Crystal, Space group, Case, Method, Remark, Result
O interstitial defect in the vicinity of the monoclinic HfO₂(001)/a-SiO₂ interface, -, "2.2 Å into the monoclinic HfO2 from interface 1, bonded to 2 Hf + 1 O at charge +2, bonded to 2 Hf + 1 Si at charge -2", DFT (r2SCAN), one site in one model; the defect moves or rebonds away from this site; its depth differs with its charge; the same calculation in HSE06 missed its lab check, transition level above valence band of monoclinic HfO2 (+1/0) 1.11 eV
pristine Rh(111), -, "Si atom (bonded to H and 3 Cl) of intact adsorbed SiHCl3, θ = 1.01 nm⁻²", r²SCAN on r²SCAN+rVV10 geometries, "at best metastable, as a reacted form is lower", "Bader charge of Si (ground state) 2.81 e; Bader charge of Si (with the core hole, counting its charge) 1.90 e; adsorbate's gain of Bader electrons with the core hole (which overstates the charge transfer) 0.74"
wurtzite gallium nitride, -, "nearest-neighbor B_Ga–Fᵢ pair, charge 0, C1 but nearly Cs symmetry, local vibrational mode: the highest of 7, shared by the defect's B and F", HSE06 at r²SCAN's lattice, -, harmonic wavenumber 1123 cm-1
molybdenum, Im3̄m, "Mg_Mo + N_i defect complex, periodic simulation cell of 108 sites", DFT (r2SCAN), "not checked against measurements; the interaction reaches far, so further shells and periodic images may matter; only an order of magnitude, with no vibrational entropy", "log10 of the equilibrium pairing constant (the pairs' concentration over the product of the lone atoms', all per host atom, in dilute solution at 100 °C) 10.0; log10 of the equilibrium pairing constant (the pairs' concentration over the product of the lone atoms', all per host atom, in dilute solution at 400 °C) 5.7"